Computed values

CoNi4Pt3 [P4/mmm] by DFT (r2SCAN) => cell volume per atom 12.5 A^3/atom